When Zr2O (P-3m1) is calculated with MS2, the calculated electronic band gap is 0.00 eV.

We ran DFT (r2SCAN) on MgLu2GeO6 (R3) and found that its calculated electronic band gap is 4.89 eV.

When macedonite (lead titanate) (+2% uniaxial strain along [100], other dimensions held) is calculated with GLLB-SC, the calculated electronic band gap is 3.29 eV.

We ran hybrid DFT (HSE06) on HfRu2Sb2 (I4/mmm) and found that its calculated electronic band gap is 0.00 eV.

We ran hybrid DFT (HSE06) on SrPdO3 (C2/m) and found that its calculated electronic band gap is 3.11 eV.

When CdSn3S4 (P4/mmm) is calculated with DFT (r2SCAN), the calculated electronic band gap is 0.00 eV.

When L12 AuTi3 is calculated with hybrid DFT (HSE06), the calculated electronic band gap is 0.00 eV. In experiments on AuTi3 (A15, Pm-3n), the band gap is 0 eV (a metal, no gap).

When SrSnSO6 (P312) is calculated with DFT (r2SCAN), the calculated electronic band gap is 3.53 eV.

We ran DSH on Mg2ZnCdTe4 (I-4) and found that its calculated electronic band gap is 3.00 eV.

We ran HISS on PdAu2Zn2 (R-3m) and found that its calculated electronic band gap is 0.00 eV.

When NbP2 (niobium diphosphide) (C2/m) (+1% biaxial strain in the (001) plane) is calculated with HSEsol, the calculated electronic band gap is 0.00 eV.

When CsCl-type LaIn (Pm-3m) is calculated with optB88-vdW, the calculated electronic band gap is 0.00 eV.

When PdPtF6 (R-3) (+1% uniaxial strain along [0001]) is calculated with hybrid DFT (HSE06) (remark: doubtful: it relaxed to a cell whose proportions differ from the given one's by over 8%), the calculated electronic band gap is 0.00 eV.

We ran hybrid DFT (HSE06) on Sr2Mg2SiGe (P4mm) (-2.25% uniaxial strain along [110], other dimensions held) and found that its calculated electronic band gap is 0.00 eV.

When MgZnO2 (C2/m) (-3% uniaxial strain along [010], other dimensions held) is calculated with hybrid DFT (HSE06), the calculated electronic band gap is 4.16 eV. In experiments on Mg0.5Zn0.5O (alloy), the band gap is 4.5 eV (film, metastable solid solution).

When BiSbTe3 (Cm) is calculated with HISS, the calculated electronic band gap is 0.60 eV.

When CaTiO3 (calcium titanate) (R3c) is calculated with evGW@r²SCAN, the calculated electronic band gap is 5.52 eV. In experiments on CaTiO3 (Pnma), the band gap is 3.4 eV.

When Cu2ZnGeSe3Te (Cm) (on the lattice of Cu2CdGeSe3Te) is calculated with HSEsol (remark: doubtful), the calculated electronic band gap is 0.56 eV.

We ran DFT (r2SCAN) on Ca3Te2Se (Immm) and found that its calculated electronic band gap is 1.97 eV.

We ran B3PW91 on La4O4TeS (Cmmm) (+1.6% biaxial strain in the (100) plane) and found that its calculated electronic band gap is 3.62 eV.

We ran GW (G0W0@r²SCAN) on KNaBa2Br6 (R3) (+0.75% biaxial strain in the (0001) plane) and found that its calculated electronic band gap is 7.08 eV.

We ran DFT-PBEsol on MgHfAu4Zn2 (P4/mmm) and found that its calculated electronic band gap is 0.00 eV.

We ran DFT-PBEsol on Sr3S2Se (P-3m1) and found that its calculated electronic band gap is 2.11 eV.

When SiO2 (silica) (Pna21) is calculated with SCAN, the calculated electronic band gap is 6.37 eV. Experiment gives SiO2 (amorphous, fused silica) a band gap of 9.0 eV (298 K).

When BaPtNiAs2 (I-4m2) is calculated with DFT-PBEsol, the calculated electronic band gap is 0.00 eV.

We ran hybrid DFT (HSE06) on Zr3N2 (R-3m) and found that its calculated electronic band gap is 0.00 eV.

We ran SOGGA on Zr2SnS5Te (P1) and found that its calculated electronic band gap is 0.17 eV.

When Hf2SnSb3 (P-4m2) (+0.75% biaxial strain in the (100) plane) is calculated with hybrid DFT (HSE06), the calculated electronic band gap is 0.00 eV.

We ran hybrid DFT (HSE06) on CaPdNiP2 (I-4m2) and found that its calculated electronic band gap is 0.00 eV.

When MgCuPd2 (P4/mmm) (on the lattice of MgPtPd2) is calculated with hybrid DFT (HSE06), the calculated electronic band gap is 0.00 eV.

When MgCd2S3 (I-4m2) is calculated with DFT (LDA), the calculated electronic band gap is 1.60 eV.

When γ′-Ni3Al (Pm-3m) (+1% uniaxial strain along [001]) is calculated with PBEsol+DMFT, the calculated electronic band gap is 0.00 eV. As measured, unstrained Ni3Al (Cu3Au type, Pm-3m) has a band gap of 0 eV (a metal, no gap).